Computed values

Formula, Symmetry, Case, Method, Remark, Result, observed
MgRh6Ni, #12, -, LDA (VWN), "doubtful: the average over energy may be far from the value at the Fermi level itself, and can even change the other way", N(E) within ~0.2 eV of E_F 1.267 states/eV per atom, -
C6H3I3, #19, -, r2SCAN+D3(BJ), -, effective mass of electrons 1.46 m_e, -
CsSe3, #2, "+2.4% [001] uniaxial strain, lateral dimensions fixed", r²SCAN, -, average nearest-neighbour interatomic distance 2.692 Å; minimum first-shell distance around Se 2.327 Å; longest Se bond length in the first coordination shell 2.389 Å, -
PdCuSn, #129, -, r²SCAN, -, N(E) within ~0.2 eV of E_F 0.412 states/eV per atom, -
PbCd3S4, Pm, -, TM, doubtful: it relaxed to a cell whose proportions differ from the given one's by over 8%, theoretical E_g 1.27 eV, -
CS2 (carbon disulfide), #64, P = 0.5 GPa, PBEsol+D3, -, harmonic average of the effective mass of holes over crystal directions 1.355 m_e, -
Rb3SbF6, R3, +2% biaxial strain in the (0001) plane, HSE, doubtful, harmonic average of the effective mass of holes over crystal directions 6.464 m_e, -
Zn5SnSe4Te2, Pmm2, -, DFT-LDA, doubtful: it includes the strain energy of another functional's geometry, E_f -0.07 eV/atom, -
Zn5CdSiO8, #71, -, GGA-PBEsol, -, effective mass of electrons 0.22 m_e, -
Rb2Hg3Pb2S8, #2, -, PET-MAD-S 1.6 (machine-learned potential), -, E_f -0.50 eV/atom, -
ZrS (zirconium monosulfide), #129, -1.5% equibiaxial strain in (110), GGA-PBEsol, -, theoretical E_g 0.00 eV, "unstrained ZrS (NaCl type, Fm-3m): band gap = 0 eV (a metal, no gap)"
Mg2SnSe4, #121, -, BLYP+D3(BJ), -, harmonic average of the effective mass of holes over crystal directions 0.598 m_e; Hill shear modulus 15.89 GPa; isotropic Young's modulus in the Voigt–Reuss–Hill (VRH) scheme 41.77 GPa; elastic stiffness coefficient c11 47.45 GPa; elastic stiffness coefficient c12 26.35 GPa, -
Pd12CoSn3, #123, -, MACE-MPA-0 (machine-learned potential), -, Hill shear modulus 55.60 GPa; isotropic Young's modulus in the Voigt–Reuss–Hill (VRH) scheme 148.2 GPa; elastic stiffness coefficient c11 200.1 GPa; elastic stiffness coefficient c12 120.0 GPa; elastic stiffness coefficient c13 123.8 GPa; elastic stiffness coefficient c33 194.8 GPa, -
CaCdOS, #186, -, SCAN, -, effective mass of electrons 0.28 m_e, -
AgGaS2 (silver thiogallate), #115, -, GGA-PBEsol, -, elastic stiffness coefficient c13 65.60 GPa; elastic stiffness coefficient c33 105.1 GPa; elastic stiffness coefficient c44 29.20 GPa; ν_VRH 0.364; isotropic aggregate V_P 4.671 km s⁻¹; aggregate shear-wave velocity V_S 2.157 km s⁻¹, AgGaS2 (I-42d): Poisson's ratio = 0.37
IrIn2, #70, -1.5% equibiaxial strain in (001), GGA-PBEsol, -, N(E) within ~0.4 eV of E_F 0.522 states/eV per atom; strain energy E_s 6.546 meV/atom; average in-plane stress (σ_xx + σ_yy)/2 (tensile > 0) -3.655 GPa, -
BaMgPb, #129, -, r²SCAN, -, theoretical E_g 0.00 eV, -
Mg2MnAs2O8, P-1, -, HSE, -, maximum local spin moment 4.581 μB, -
TiNbCo2Si4, #115, -, WC, -, theoretical E_g 0.00 eV, -
stannite Cu2CdGeTe4, -, -, r²SCAN, -, lattice constant a 6.183 Å; lattice constant c 12.00 Å; crystallographic density D_x 5.957 g/cm³; average nearest-neighbour interatomic distance 2.614 Å; minimum first-shell distance around Cd 2.841 Å; longest Cd bond length in the first coordination shell 2.841 Å, "a = 6.14 Å (tetragonal, XRD), density = 6.05 g/cm³ (tetragonal)"
Cr3Pt5, #123, -, PBEsol+DMFT, -, long-time d-shell moment in the paramagnet (maximum over sites) 3.383 μB; maximum instantaneous local moment of a d shell 3.653 μB, -
InSbS2, #160, -, r2SCAN+rVV10, -, volume per atom 25.6 Å³ per atom, -
AgCdHgBSe4, #82, +3% uniaxial deformation along [100], r²SCAN, -, volume per atom 24.2 Å³ per atom, -
RhSi2, #225, using the RhGe2 cell parameters, r²SCAN, -, elastic stiffness coefficient c44 29.44 GPa; ν_VRH 0.393; isotropic aggregate V_P 4.762 km s⁻¹; aggregate shear-wave velocity V_S 1.999 km s⁻¹; Θ_D (elastic) 261.8 K, -
Ta3Pd, #65, -, PET-OMat-S (machine-learned potential), without LO-TO splitting, highest-frequency Γ mode without LO–TO splitting 173 1/cm, -
Sn4Si2TeSe, P-6m2, -, HSE12, -, theoretical E_g 0.00 eV, -
BaCuSeF, #129, using the SrCuSeF cell parameters, DFT-LDA, doubtful, harmonic average of the effective mass of holes over crystal directions 0.536 m_e, -
MgAsP, #21, -, HSE06+BSE, -, median photon energy of the optical transitions 4.212 eV, -
Te3Se4, #12, P = 4.5 GPa, DFT-LDA, doubtful: it relaxed to a cell whose proportions differ from the given one's by over 8%, N(E) within ~0.2 eV of E_F 0.433 states/eV per atom, -
Ti4CuAl, #123, -, EAM (force field), without LO-TO splitting, highest-frequency Γ mode without LO–TO splitting 284 1/cm, -
Mn5CoNi, #160, "(0001) plane strained biaxially by +2%, remaining dimensions unchanged", MEAM (force field), -, strain energy E_s 10.14 meV/atom; average in-plane stress (σ_xx + σ_yy)/2 (tensile > 0) 6.334 GPa, -
OsO2F4, P61, "+1.5% biaxial strain in the (0001) plane, other dimensions held", HSE06+D3(BJ), -, effective mass of electrons 4.82 m_e, -